First-principles data

Compound & System & Theory & Remark & Solution energy with chemical potentials set by bixbyite-type Y$_{2}$O$_{3}$ and m-HfO$_{2}$ [eV per Y] \\
\hline
isolated slab with 6 metal-atom layers built from bulk ferroelectric Pca21 Hf$_{0.5}$Zr$_{0.5}$O$_{2}$ in the (111) orientation & polar axis c, Hf and Zr in alternate planes, with 1 × (OH⁻ added on the positive face and H⁺ added on the negative face), doped with 2 Y for Hf and 1 O vacancy per 45 Å² cell, dopants in the middle layers & LDA on r²SCAN+rVV10 geometries & not checked against measurements; the doped film is only metastable & 0.213 \\